Formula, Space group, System, Method, Remark, Result
Nb6CN5, No. 187, -, MS-PBEl, -, density of electronic states g(E) within roughly 0.4 eV on either side of the Fermi level 0.293 states/eV per atom
Ti4C3Bi, No. 194, "nitrogen incorporated on the carbon sublattice (site 1 of 2), dopant: N, 4.17%", HSE06, -, density of electronic states g(E) within roughly 0.4 eV on either side of the Fermi level 0.387 states/eV per atom
Hf-Mn-Pd compound HfMnPd6, No. 123, "neutral palladium-on-manganese antisite, 32-atom simulation cell", PBEsol, -, density of electronic states g(E) within roughly 0.4 eV on either side of the Fermi level 0.789 states/eV per atom; near-E_F spin polarization 6.23 %; total magnetization of the cell 12.26 μB; largest local spin magnetic moment μ_spin 3.961 μB
Cu2Si (copper silicide), No. 189, "neutral hydrogen interstitial, 27-atom simulation cell", HSE06, -, density of electronic states g(E) within roughly 0.4 eV on either side of the Fermi level 0.198 states/eV per atom
AuIn2, Fm-3m, "Hg substituting for Au, 1 in 8", PBEsol, -, density of electronic states g(E) within roughly 0.4 eV on either side of the Fermi level 0.323 states/eV per atom
TaNb2WS8 (tantalum niobium tungsten sulfide), No. 187, "phosphorus incorporated on the sulfur sublattice (site 3 of 4), substitution level 1/32", OFR2, "doubtful: the cells may differ in a second way, such as a distortion that only some of them made, so their differences needn't come from the stated change", density of electronic states g(E) within roughly 0.4 eV on either side of the Fermi level 0.506 states/eV per atom
PbSn4Se5S, No. 12, -, optB88-vdW, -, density of electronic states g(E) within roughly 0.4 eV on either side of the Fermi level 0.412 states/eV per atom
Ba4LaSn3O12 (barium lanthanum tin oxide), No. 229, "bismuth incorporated on the tin sublattice, substitution level 1/6", HSE06, -, density of electronic states g(E) within roughly 0.4 eV on either side of the Fermi level 0.513 states/eV per atom
SrPdAuSi2, I-4m2, -, r2SCAN, -, density of electronic states g(E) within roughly 0.4 eV on either side of the Fermi level 0.409 states/eV per atom
Hf-Zn-Ga compound Hf2Zn3Ga, No. 25, -, PBEsol, -, density of electronic states g(E) within roughly 0.4 eV on either side of the Fermi level 0.446 states/eV per atom
CaYB2O6, R-3, "C substituting for B, 1 in 8", PBEsol, -, density of electronic states g(E) within roughly 0.4 eV on either side of the Fermi level 0.470 states/eV per atom
K2NaCdF6 (potassium sodium cadmium fluoride), No. 87, "neutral fluorine monovacancy (4-fold site), 30-atom simulation cell", r2SCAN, "doubtful: the average over energy may be far from the value at the Fermi level itself, and can even change the other way", density of electronic states g(E) within roughly 0.4 eV on either side of the Fermi level 0.475 states/eV per atom
C40 NbSi2, P6222, "Sc substituting for Nb, 11.1% Sc", optB88-vdW, -, density of electronic states g(E) within roughly 0.4 eV on either side of the Fermi level 0.305 states/eV per atom
Rh3InPbS2 (rhodium indium lead sulfide), No. 166, -, MS2, -, density of electronic states g(E) within roughly 0.4 eV on either side of the Fermi level 0.268 states/eV per atom
Co2AgS4 (cobalt silver sulfide), No. 141, "lead incorporated on the silver sublattice, substitution level 1/4", BEEF-vdW, -, density of electronic states g(E) within roughly 0.4 eV on either side of the Fermi level 0.439 states/eV per atom
Sc-Co-Zn compound Sc4Co3Zn, No. 123, "cadmium incorporated on the zinc sublattice, substitution level 1/4", r2SCAN, -, density of electronic states g(E) within roughly 0.4 eV on either side of the Fermi level 0.492 states/eV per atom; near-E_F spin polarization 19.94 %; largest local spin magnetic moment μ_spin 1.234 μB
MgIn7, Fm-3m, -, optPBE-vdW, doubtful, density of electronic states g(E) within roughly 0.4 eV on either side of the Fermi level 0.527 states/eV per atom
TiTa2SiC4, No. 156, "scandium incorporated on the tantalum sublattice (site 1 of 2), substitution level 1/8", PBEsol, -, density of electronic states g(E) within roughly 0.4 eV on either side of the Fermi level 0.304 states/eV per atom
Zr3TiO (zirconium titanium oxide), No. 221, -, PBEsol, -, density of electronic states g(E) within roughly 0.4 eV on either side of the Fermi level 0.900 states/eV per atom
Sn2Si5C4Ge3, No. 1, "neutral carbon monovacancy (site 4 of 4), 28-atom simulation cell", PBEsol, -, density of electronic states g(E) within roughly 0.4 eV on either side of the Fermi level 0.236 states/eV per atom
Nb3VO8 (niobium vanadium oxide), No. 6, -, PBEsol, -, density of electronic states g(E) within roughly 0.4 eV on either side of the Fermi level 0.510 states/eV per atom; near-E_F spin polarization 7.07 %; largest local spin magnetic moment μ_spin 1.440 μB
Y-Rh-Bi compound YRhBi2, No. 12, "gold incorporated on the rhodium sublattice, substitution level 1/8", PBEsol, -, density of electronic states g(E) within roughly 0.4 eV on either side of the Fermi level 0.641 states/eV per atom
PdCu3, P63/mmc, "neutral H interstitial, 24-atom cell", r2SCAN, -, density of electronic states g(E) within roughly 0.4 eV on either side of the Fermi level 0.284 states/eV per atom
Ti-Ag-Cu-Al compound TiAgCuAl, No. 99, "neutral copper-on-titanium antisite, 32-atom simulation cell", vdW-DF-cx, -, density of electronic states g(E) within roughly 0.4 eV on either side of the Fermi level 0.591 states/eV per atom
NbMoW5, Cm, -, v2-sregTM, -, density of electronic states g(E) within roughly 0.4 eV on either side of the Fermi level 0.425 states/eV per atom
AlB2-type YB2, P6/mmm, "Na substituting for Y, 1 in 8", PBEsol, -, density of electronic states g(E) within roughly 0.4 eV on either side of the Fermi level 0.301 states/eV per atom
Y-Ni-Al compound YNi4Al, No. 65, "neutral aluminum-on-yttrium antisite, 36-atom simulation cell", r2SCAN+rVV10, -, density of electronic states g(E) within roughly 0.4 eV on either side of the Fermi level 0.650 states/eV per atom
Ba-Pd-Ga compound BaPdGa, No. 198, -, vdW-DF3-opt2, -, density of electronic states g(E) within roughly 0.4 eV on either side of the Fermi level 0.682 states/eV per atom
Ni-In-Sn compound Ni3InSn5, No. 191, "neutral tin monovacancy (next to 6 Ni), 27-atom simulation cell", PBEsol, doubtful: it relaxed to a cell whose proportions differ from the given one's by over 8%, density of electronic states g(E) within roughly 0.4 eV on either side of the Fermi level 0.581 states/eV per atom
SrPd2Au4, I4/mmm, "neutral Sr vacancy, 28-atom cell", PBEsol, -, density of electronic states g(E) within roughly 0.4 eV on either side of the Fermi level 0.452 states/eV per atom
HfCo6Si6, P6/mmm, "Fe substituting for Co, 16.7% Fe", v2-sregTM, -, density of electronic states g(E) within roughly 0.4 eV on either side of the Fermi level 0.601 states/eV per atom; near-E_F spin polarization -15.97 %; total magnetization of the cell 1.395 μB; largest local spin magnetic moment μ_spin 1.022 μB
IrMoO5, Amm2, "Ta substituting for Mo, 1 in 4", BLYP, "doubtful: the average over energy may be far from the value at the Fermi level itself, and can even change the other way", density of electronic states g(E) within roughly 0.4 eV on either side of the Fermi level 0.277 states/eV per atom